Simulation summary

Task: estimate the r2SCAN+rVV10 result for Ag3 Ba2 Sb4 Sc1 (P-4m2, #115).
Answer: magnitude of m_s(Sc) with SOC 0.26 Bohr magnetons and total spin magnetic moment with spin-orbit coupling 0.55 μB per formula unit

Task: estimate the r²SCAN result for Bi1 Co1 Pt5 (P4/mmm, #123).
Answer: magnitude of m_s(Co) with SOC 2.34 Bohr magnetons and magnitude of m_s(Pt) with SOC 0.15 Bohr magnetons

Q: What does r²SCAN give for C1 Ir1 Mg1 Ni2 (P4/mmm, #123)?
A: The magnitude of m_s(Ni) with SOC is 0.32 Bohr magnetons.

Task: estimate the r2SCAN+U result for Ra4Mn3AmO12 (R-3m).
Answer: magnitude of m_s(Mn) with SOC 2.60 Bohr magnetons and magnitude of m_s(Am) with SOC 4.29 Bohr magnetons

Q: What does r2SCAN+rVV10 give for Cs3NpSn2Te6 (C2/m)?
A: The magnitude of m_s(Np) with SOC is 3.11 Bohr magnetons.

Task: estimate the r²SCAN result for Fe1 Mn3 Pt12 (P4/mmm, #123).
Answer: magnitude of m_s(Mn) with SOC 4.05 Bohr magnetons, magnitude of m_s(Fe) with SOC 3.56 Bohr magnetons and total spin magnetic moment with spin-orbit coupling 18.06 μB per formula unit

Q: What does r²SCAN give for Ba1 F1 Rh1 Sb1 (P4/nmm, #129)?
A: The magnitude of m_s(Rh) with SOC is 0.34 Bohr magnetons and the total spin magnetic moment with spin-orbit coupling is 0.42 μB per formula unit.

Q: What does r²SCAN give for Y2CoIrGa4 (Amm2)?
A: The magnitude of m_s(Co) with SOC is 1.09 Bohr magnetons.

Q: What does r2SCAN+rVV10 give for Ce1 Np3 S8 Tl3 (R-3m, #166)?
A: The magnitude of m_s(Ce) with SOC is 0.84 Bohr magnetons, the magnitude of m_s(Np) with SOC is 3.29 Bohr magnetons and the total spin magnetic moment with spin-orbit coupling is 11.57 μB per formula unit.

Q: What does r2SCAN+rVV10 give for Gd2ICl5 (Pm)?
A: The magnitude of m_s(Gd) with SOC is 6.95 Bohr magnetons and the total spin magnetic moment with spin-orbit coupling is 13.95 μB per formula unit.

Q: What does r²SCAN give for SrPtOsO6 (P312)?
A: The magnitude of m_s(Os) with SOC is 0.79 Bohr magnetons and the total spin magnetic moment with spin-orbit coupling is 1.89 μB per formula unit.

Q: What does r2SCAN+U give for KCaPuF6 (P-31c)?
A: The magnitude of m_s(Pu) with SOC is 4.24 Bohr magnetons and the total spin magnetic moment with spin-orbit coupling is 4.86 μB per formula unit.

Q: What does r2SCAN+rVV10 give for Cs1 I6 Sc1 Y1 (C2, #5)?
A: The magnitude of m_s(Sc) with SOC is 0.53 Bohr magnetons.

Q: What does r2SCAN+rVV10 give for Ag1 K3 Pu2 S6 (C2/m, #12)?
A: The magnitude of m_s(Pu) with SOC is 3.84 Bohr magnetons and the total spin magnetic moment with spin-orbit coupling is 7.73 μB per formula unit.

Task: estimate the r2SCAN+U result for Am1 Ce3 O14 Zr4 (R-3m, #166).
Answer: magnitude of m_s(Ce) with SOC 0.92 Bohr magnetons, magnitude of m_s(Am) with SOC 5.24 Bohr magnetons and total spin magnetic moment with spin-orbit coupling 8.81 μB per formula unit

Q: What does r2SCAN+rVV10 give for K3 Np1 Pb2 Se6 (C2/m, #12)?
A: The magnitude of m_s(Np) with SOC is 2.74 Bohr magnetons.